Calculated properties

We ran r2SCAN on Ti substituting for Si close to the interface of SiO2 with the polar 4H-SiC surfaces (1.3 Å into the amorphous SiO2 from interface 2, the C face, (000-1), of 4H-SiC against SiO2, at a site bonded to 1 C + 3 O) (remark: one site in one model; one charge is only metastable; the same calculation in HSE06 missed its lab check) and found that its transition level above valence band of 4H-SiC (0/-1) is 3.13 eV.
We ran ωB97X-D3(BJ) on the product complex of the gas-phase protolysis Ta((CH3)3CN)(N(CH3)2)3 + HCOOH → Ta((CH3)3CN)(N(CH3)2)2(HCOO) + HN(CH3)2 (singlet) and found that its entropy at 298 K and 1 bar relative to the separated reactants is -189.0 J/(mol K) and its total Hirshfeld charge on the first reactant's atoms is 0.13 e.
We ran HSE06 on the complex formed by an O-for-As substitution and an As vacancy defect in zinc-blende gallium arsenide in F-43m, cubic (total magnetic moment 0 μB for q = +2 and 1 μB for q = +1, metastable configuration at q = +2) (remark: one charge is never the lowest (negative U); one vibration describes it poorly; such values missed their lab check) and found that its Huang Rhys factor (charge +2, from the geometry of charge +1) is 51, its effective phonon energy (charge +2, along the +2/+1 configuration coordinate) is 10 meV, its Huang Rhys factor (charge +1, from the geometry of charge +2) is 45, its effective phonon energy (charge +1, along the +2/+1 configuration coordinate) is 9 meV and its emission width at 0 K (electron capture at charge +2) is 0.12 eV.
We ran PBEsol on interstitial N atom in a stack of amorphous HfO2 and amorphous SiO2 contacted on both sides by TiN(001) electrodes, with 1.7 additional O atoms per square nanometre (in the electrode's outer plane at interface 2 (with the amorphous SiO2), 8.6×10¹³ per cm²) (remark: one site in one model) and found that its Bader charge of the N atom is -1.12 e.
When the complex formed by an Al-for-Zr substitution and a Ga-for-Hf substitution in ordered Hf0.5Zr0.5O2 in Pc, monoclinic (polar orthorhombic phase, Hf and Zr in alternate (001) planes, charge -1, spin 1/2, about C1 symmetry, nucleus: Al with 6 O at 1.92 to 2.00 Å, part of the defect, 1.95 Å from the atom with the most spin) is calculated with PBEsol on HSE06 geometries (remark: this charge is never the stable one), the quadrupole coupling eQVzz/h of ²⁷Al is 2.92 MHz and the net spin on the atom (in its Voronoi cell) is -0.006 electrons.
When diffusion of the pair of substitutional Cu and a vacancy on Si sites in bulk tetragonal MoSi2 is calculated with r2SCAN (remark: this method missed its lab check), the migration barrier is 0.59 eV.
When H2O2/F⁻ oxidation of the Si-H bond in the SiGe cluster model SiH(GeH3)2-H, in water (multi-step oxidation pathway, 3 extra explicit waters, 1 mol L⁻¹ pre-associated etchant) is calculated with ωB97M-V/C-PCM//B3LYP-D4 (remark: this method missed its lab check; the change with temperature is unreliable), the log10 of the Eyring rate per bond in s⁻¹ (80 °C, 1 mol/L of preassociated etchant) is -7.0.
When an added Pd atom in CoSi2 in Fm-3m (having taken the site of one Co, which it pushed off) is calculated with PBEsol + defect scattering theory (remark: not checked against measurements; less reliable, as a host atom has left its site), the residual resistivity in the dilute limit is 11.2 μΩ cm per at.%.
We ran r2SCAN on a Zn atom (bonded to 4 O; 3.89 Å from the defect) at an O vacancy (charge 0; the missing O was bonded to 1 Ga and 3 Zn; nearest metals Zn at 1.4 Å, Ga at 1.7 Å, Zn at 2.5 Å, Zn at 2.7 Å and Zn at 2.8 Å) in amorphous oxide of Ga and Zn in the atomic ratio 1:2 (remark: not checked against measurements; a learned potential made the glass; with the core hole its sign may differ) and found that its initial-state Zn 1s binding-energy shift (relative to its element's mean in the defect-free film) is 0.47 eV and its initial-state Zn 1s binding-energy shift (relative to the same atom without the defect) is -0.07 eV.
We ran HSE06-D3(BJ)//r2SCAN+rVV10 on the reaction N (adatom) + P (top layer) → N (top layer) + P (adatom) (incorporation of an adatom) on clean (110) face of InP (1.47 nm² surface cell) (remark: not checked against measurements; includes a rearrangement of the surface) and found that its incorporation energy (negative if favourable) is 0.41 eV.
We ran rev-vdW-DF2 on *SiCl3 → *SiCl2 + *Cl over Rh(100) (remark: this method missed its lab check) and found that its activation barrier from the adsorbed reactant is 0.03 eV.
When an O atom (bonded to 3 In and 1 Ga; to 2 In and 1 Ga without the defect; 3.45 Å from the defect) at interstitial H (charge -1; as a hydroxyl; nearest metals Zn at 2.2 Å, Zn at 2.4 Å, Zn at 2.5 Å, In at 3.0 Å and In at 3.1 Å) in amorphous oxide with a metal composition of In:Ga:Zn = 3:2:1 is calculated with LAK on r2SCAN geometries (remark: such values missed their lab check; a learned potential made the glass; the structure isn't a minimum in HSE06; it may ionize in a larger cell; metals trap two of the electrons, and in HSE06 such forms are almost never as stable as charge +1), the quadrupole coupling C_Q of ¹⁷O is -2.30 MHz.